LAK on r2SCAN geometries run on a-InGaZnO (In:Ga:Zn = 4:1:1), O atom (bonded to 3 In; 2.81 Å from the defect) at an O vacancy holding one H (charge -1; as H on metal; the missing O was bonded to 3 In; nearest metals In at 2.0 Å, In at 2.1 Å, In at 2.3 Å, In at 3.1 Å and In at 3.3 Å) (remark: such values missed their lab check; a learned potential made the glass; metals trap two of the electrons, and in HSE06 such forms are almost never as stable as charge +1; includes a lasting rearrangement of the glass) finished: ¹⁷O quadrupole coupling constant (C_Q) = 4.28 MHz
HSE06 on r2SCAN geometries run on a-InGaO (In:Ga = 2:1), O atom (bonded to 2 In and 1 Ga at 1.84 to 2.57 Å), pristine, quenched model 8 (remark: such values missed their lab check; a learned potential made the glass) finished: ¹⁷O quadrupole coupling constant (C_Q) = 4.65 MHz
r²SCAN run on a-InGaZnO (In:Ga:Zn = 2:3:1), O atom (bonded to 1 In and 2 Ga; 2.95 Å from the defect) at interstitial H (charge -1; as a hydroxyl; nearest metals Ga at 2.3 Å, In at 2.8 Å, In at 2.8 Å, In at 2.9 Å and Ga at 2.9 Å) (remark: such values missed their lab check; a learned potential made the glass; metals trap two of the electrons, and in HSE06 such forms are almost never as stable as charge +1; includes a lasting rearrangement of the glass) finished: ¹⁷O quadrupole coupling constant (C_Q) = 5.09 MHz, EFG asymmetry parameter η = 0.31
r²SCAN run on a-InGaZnO (In:Ga:Zn = 10:1:1), O atom (bonded to 3 In; 2.20 Å from the defect) at an O vacancy (charge +2; the missing O was bonded to 3 In and 1 Zn; nearest metals In at 2.0 Å, Zn at 2.2 Å, In at 2.2 Å, In at 2.9 Å and Zn at 3.1 Å) (remark: such values missed their lab check; a learned potential made the glass; includes a lasting rearrangement of the glass) finished: ¹⁷O quadrupole coupling constant (C_Q) = 5.56 MHz, EFG asymmetry parameter η = 0.42
LAK on r2SCAN geometries run on a-InGaO (In:Ga = 3:1), O atom (bonded to 3 In and 1 Ga; 2.67 Å from the defect) at interstitial H (charge -1; as a hydroxyl; nearest metals In at 2.6 Å, In at 2.6 Å, In at 3.0 Å, In at 3.0 Å and Ga at 3.2 Å) (remark: such values missed their lab check; a learned potential made the glass; it may ionize in a larger cell; metals trap two of the electrons, and in HSE06 such forms are almost never as stable as charge +1; includes a lasting rearrangement of the glass) finished: ¹⁷O quadrupole coupling constant (C_Q) = 2.76 MHz
HSE06 on r2SCAN geometries run on amorphous In-Ga-Zn oxide (In:Ga:Zn = 3:2:1), O atom (bonded to 2 Ga and 1 Zn at 1.81 to 1.95 Å), defect-free, quenched sample 7 (remark: such values missed their lab check; a learned potential made the glass) finished: ¹⁷O quadrupole coupling constant (C_Q) = 4.98 MHz
LAK on r2SCAN geometries run on a-InZnO (In:Zn = 5:1), O atom (bonded to 3 In and 1 Zn; 3.10 Å from the defect) at an O vacancy (charge 0; the missing O was bonded to 3 In; nearest metals In at 1.6 Å, In at 1.7 Å, In at 2.0 Å and In at 3.8 Å) (remark: such values missed their lab check; a learned potential made the glass) finished: ¹⁷O quadrupole coupling constant (C_Q) = -2.07 MHz
HSE06 on r2SCAN geometries run on a-InGaO (In:Ga = 1:2), O atom (bonded to 1 In and 2 Ga; 2.75 Å from the defect) at interstitial H (charge -1; as a hydroxyl; nearest metals Ga at 2.4 Å, In at 2.6 Å, Ga at 2.7 Å, Ga at 2.8 Å and Ga at 3.1 Å) (remark: such values missed their lab check; a learned potential made the glass; metals trap two of the electrons, and in HSE06 such forms are almost never as stable as charge +1; includes a lasting rearrangement of the glass) finished: ¹⁷O quadrupole coupling constant (C_Q) = 5.36 MHz
HSE06 on r2SCAN geometries run on amorphous Ga-Zn oxide (Ga:Zn = 5:1), O atom (bonded to 3 Ga; 3.81 Å from the defect) at interstitial H (charge +1; as a hydroxyl; nearest metals Ga at 2.3 Å, Ga at 2.4 Å, Ga at 2.7 Å, Ga at 2.9 Å and Ga at 3.0 Å) (remark: such values missed their lab check; a learned potential made the glass) finished: ¹⁷O quadrupole coupling constant (C_Q) = 6.76 MHz
r²SCAN run on a-GaZnO (Ga:Zn = 1:2), O atom (bonded to 1 Ga and 3 Zn at 1.92 to 2.01 Å), pristine, quenched model 7 (remark: such values missed their lab check; a learned potential made the glass) finished: ¹⁷O quadrupole coupling constant (C_Q) = 1.94 MHz, EFG asymmetry parameter η = 0.80
r²SCAN run on a-InGaZnO4 at a low density of 5.53 g/cm³, O atom (bonded to 1 In, 1 Ga and 2 Zn; 3.12 Å from the defect) at two interstitial H from a split H2 (charge 0; as one H on metal and a hydroxyl; the metals nearest to either H are Zn at 1.6 Å, Ga at 2.4 Å, Zn at 2.5 Å, Ga at 2.6 Å and Zn at 2.7 Å) (remark: such values missed their lab check; a learned potential made the glass) finished: ¹⁷O quadrupole coupling constant (C_Q) = -4.50 MHz, EFG asymmetry parameter η = 0.50
r²SCAN run on amorphous In-Zn oxide (In:Zn = 2:1), O atom (bonded to 4 In at 2.10 to 2.35 Å), defect-free, quenched sample 6 (remark: such values missed their lab check; a learned potential made the glass) finished: ¹⁷O quadrupole coupling constant (C_Q) = 3.17 MHz, EFG asymmetry parameter η = 0.07
HSE06 on r2SCAN geometries run on a-InGaZnO (In:Ga:Zn = 2:1:3), O atom (bonded to 1 In, 1 Ga and 1 Zn; 2.81 Å from the defect) at interstitial H (charge -1; as H on metal; nearest metals Ga at 1.6 Å, In at 2.1 Å, In at 2.9 Å, Zn at 3.4 Å and Ga at 3.7 Å) (remark: such values missed their lab check; a learned potential made the glass; usually not the lowest form at this charge; includes a lasting rearrangement of the glass) finished: ¹⁷O quadrupole coupling constant (C_Q) = 5.00 MHz
r²SCAN run on a-InGaZnO (In:Ga:Zn = 5:1:3), O atom (bonded to 3 In and 1 Zn at 1.94 to 2.28 Å), pristine, quenched model 6 (remark: such values missed their lab check; a learned potential made the glass) finished: ¹⁷O quadrupole coupling constant (C_Q) = -1.65 MHz, EFG asymmetry parameter η = 0.31
HSE06 on r2SCAN geometries run on amorphous In-Zn oxide (In:Zn = 1:1), O atom (bonded to 2 In and 2 Zn; 3.71 Å from the defect) at interstitial H (charge +1; as a hydroxyl; nearest metals In at 2.4 Å, Zn at 2.4 Å, In at 2.7 Å, Zn at 2.7 Å and In at 2.7 Å) (remark: such values missed their lab check; a learned potential made the glass) finished: ¹⁷O quadrupole coupling constant (C_Q) = -3.79 MHz
LAK on r2SCAN geometries run on a-InGaZnO (In:Ga:Zn = 1:3:2), O atom (bonded to 1 In, 1 Ga and 2 Zn; 3.03 Å from the defect) at an O vacancy (charge 0; the missing O was bonded to 1 In, 1 Ga and 2 Zn; nearest metals In at 1.5 Å, Zn at 1.8 Å, Ga at 2.0 Å, Zn at 2.5 Å and Ga at 3.6 Å) (remark: such values missed their lab check; a learned potential made the glass) finished: ¹⁷O quadrupole coupling constant (C_Q) = 2.52 MHz